DFT results

LiF [Fm-3m], S substituting for F, 1 in 27 | DFT-r2SCAN | substitutional energy: 8.07 eV
Na-Cd-Ga compound NaCdGa₂ [No. 225] | MACE-MPA-0 (machine-learned potential) | Hill-averaged shear modulus GH: 9.09 GPa | polycrystalline Young's modulus (Hill): 24.99 GPa | elastic tensor component C11: 38.07 GPa | elastic tensor component C12: 30.53 GPa | elastic tensor component C44: 16.16 GPa | maximum zone-centre vibrational frequency of the computational cell: 180.1 cm^-1